First-principles data

* Si vacancy with added 3 H near the interface of pseudomorphic Si0.5Ge0.5 on Si(001), depth in Si = 3.4 Å, relative to interface 1: HSE (remark: one site in one model; not checked against measurements) reaction energy ΔE of passivation by atom exchange with H2 molecules, for a Fermi level in the middle of the Si0.5Ge0.5 band gap (ΔE < 0 if exothermic) -2.05 eV
* Ge on Ga's site with added H near the interface of SiO2 on the polar faces of GaN, depth 3.2 Å in the GaN, Ga-polar (0001) face against SiO2, interface 1: HSE (remark: one site in one model; not checked against measurements) reaction energy ΔE of passivation by atom exchange with H2 molecules, for a Fermi level in the middle of the GaN band gap (ΔE < 0 if exothermic) 0.70 eV
* an O vacancy with added 2 H near the interface of orthorhombic Hf0.5Zr0.5O2(100) on amorphous SiO2, 1.9 Å into the amorphous SiO2 from interface 1: HISS (remark: one site in one model; the passivant doesn't stay bonded at the defect; not checked against measurements) passivation energy referenced to molecular H2, negative when exothermic, with E_F at mid-gap of orthorhombic Hf0.5Zr0.5O2 -2.03 eV
* indium substituting for silicon with added hydrogen close to the interface between Si3N4 and Si(001), depth in Si = 3.9 Å, relative to interface 1: HISS (remark: one site in one model; not checked against measurements) energy of passivation with H2 molecules as the source or sink of atoms (E_F midway between the Si VBM and CBM, negative if exothermic) -0.67 eV
* V_O–2H complex near the interface of a-ZrO2 on a-Al2O3, at a depth of 0.1 Å in amorphous Al2O3 from interface 1: r²SCAN (remark: one site in one model; the defect moves or rebonds away from this site; a lower structure may be missing; the passivant doesn't stay bonded at the defect; its depth differs with its charge; not checked against measurements) E_reaction (passivation, H2 reservoir) at E_F = E_midgap of amorphous ZrO2, negative for exothermic 0.10 eV
* complex of one oxygen vacancy and 2 hydrogen atoms near the interface of amorphous Al2O3 with the β-Ga2O3(-201) substrate, at a depth of 3.1 Å in amorphous Al2O3 from interface 1: HSE (remark: one site in one model; a lower structure may be missing; the passivant doesn't stay bonded at the defect; its depth differs with its charge; not checked against measurements) passivation reaction energy (negative if exothermic) exchanging atoms with H2 molecules (Fermi level at mid-gap of β-Ga2O3) -2.08 eV
* carbon on the oxygen site with added hydrogen near the interface of a-Al2O3 on a-InGaZnO4, at a depth of 3.5 Å in amorphous InGaZnO4 from interface 2: HISS (remark: one site in one model; includes a wider rearrangement of the stack; an unsure charge correction; the passivant doesn't stay bonded at the defect; not checked against measurements) E_reaction (passivation, H2 reservoir) at E_F = E_midgap of amorphous InGaZnO4, negative for exothermic -1.48 eV
* V_N–2H complex near the Al2O3/GaN(0001) interface, depth 1.5 Å in the GaN, Ga-polar (0001) face against Al2O3, interface 1: HISS (remark: one site in one model; the defect moves or rebonds away from this site; includes a wider rearrangement of the stack; the passivant doesn't stay bonded at the defect; its depth differs with its charge; not checked against measurements) reaction energy ΔE of passivation by atom exchange with H2 molecules, for a Fermi level in the middle of the GaN band gap (ΔE < 0 if exothermic) 0.88 eV
* near-interface V_O–H defect at Al2O3 on the cation-terminated In0.5Ga0.5As(001) surface, distance into In0.5Ga0.5As from interface 1: 0.1 Å (upper cation-terminated (001) face of In0.5Ga0.5As, Al2O3 overlayer): HSE (remark: one site in one model; the passivant doesn't stay bonded at the defect; not checked against measurements) reaction energy ΔE of passivation by atom exchange with H2 molecules, for a Fermi level in the middle of the In0.5Ga0.5As band gap (ΔE < 0 if exothermic) -0.17 eV
* O vacancy with added H near the interface of SiO2 on Si0.75Ge0.25(001) strained to Si, at a depth of 5.6 Å in amorphous SiO2 from interface 1: r²SCAN (remark: one site in one model; not checked against measurements) reaction energy ΔE of passivation by atom exchange with H2 molecules, for a Fermi level in the middle of the Si0.75Ge0.25 band gap (ΔE < 0 if exothermic) 0.52 eV
* Si dangling bond (backed by two Si and one Ge) with added H near the interface of SiO2 on Si0.5Ge0.5(001) strained to Si, 0.8 angstroms inside the Si0.5Ge0.5 from interface 2: HISS (remark: one site in one model; a lower structure may be missing; the same calculation in HSE06 missed its lab check) reaction energy ΔE of passivation by atom exchange with H2 molecules, for a Fermi level in the middle of the Si0.5Ge0.5 band gap (ΔE < 0 if exothermic) -1.18 eV
* oxygen vacancy with added hydrogen near the interface between GeO2 and (001) germanium, at a depth of 0.4 Å in amorphous GeO2 from interface 1: HISS (remark: one site in one model; not checked against measurements) energy of passivation with H2 molecules as the source or sink of atoms (E_F midway between the Ge VBM and CBM, negative if exothermic) -0.27 eV